- Fr2AsOF5(100) surface in I4mm, #107, 9.5 Å slab: HSE06 hybrid DFT electron affinity χ 1.89 eV
- ordered Sn0.25Ge0.75(110) surface in I-42d, #122, 10.4 Å layer with hydrogen surface passivation: r2SCAN meta-GGA electron affinity χ 3.65 eV
- HfSi2C3(100) surface in Imm2, #44, 8.0 Å slab: HISS electron affinity χ 3.12 eV
- Na6AsBi(11-20) surface in P-6m2, #187, 7.9 Å slab: HSE06 hybrid DFT electron affinity χ 3.43 eV
- ordered Hf0.5Zr0.5SSe, atomically thin sheet: DFT (PBEsol) electron affinity χ 5.22 eV
- ordered Sr0.5Ca0.5CuAs(11-20) surface in P-3m1, #164, 6.3 Å slab: r2SCAN meta-GGA electron affinity χ 3.49 eV
- cadmium monoxide(0001) surface in P63/mmc, #194, 7.1 Å slab: DFT (PBEsol) electron affinity χ 4.94 eV
- AgCuF6 in R-3, (11-20) surface, 7.9 Å film: HISS electron affinity χ 8.92 eV
- SrPtWO6 in P312, (11-20) surface, 10.5 Å film: HSE06 hybrid DFT (remark: doubtful: a missing or small moment may come from starting with too little spin, or none) electron affinity χ 5.12 eV
- Ga5AlP4As2(010) surface in Cm, #8, 11.7 Å slab: DFT (PBEsol) electron affinity χ 4.31 eV
- SrAl2Te4, (100)-oriented slab, ≈12-Å-thick layer with the outermost Te substituted by S, indices in the ordered crystal's lattice basis: HSE06 hybrid DFT electron affinity χ 2.99 eV
- TbAgTe2(100) surface in P-421m, #113, 3.5 Å slab: HSE06 hybrid DFT (remark: not the ground state) electron affinity χ 3.93 eV